{"formula": "CuGdBaSe3", "sg": "Cmcm", "xc": "r²SCAN+rVV10", "average Bader volume of Ba [Å^3]": 26.6, "average Bader volume of Gd [Å^3]": 16.9, "average Bader volume of Cu [Å^3]": 14.7, "average Bader volume of Se [Å^3]": 32.2}
{"formula": "Al2ZnMo", "sg": "I4/mmm", "xc": "DFT-r2SCAN", "average Bader volume of Mo [Å^3]": 23.3, "average Bader volume of Zn [Å^3]": 14.2, "average Bader volume of Al [Å^3]": 10.5}